First-principles data

- orthorhombic YNi4Al in Cmmm, #65: DFT-r2SCAN highest phonon energy 51 meV
- LaCu in Pnma: DFT-r2SCAN rms displacement at 298 K (La, a) 0.121 Å, rms displacement at 298 K (La, b) 0.109 Å, rms displacement at 298 K (La, c) 0.121 Å, rms displacement at 298 K (Cu, a) 0.132 Å, rms displacement at 298 K (Cu, b) 0.113 Å, rms displacement at 298 K (Cu, c) 0.127 Å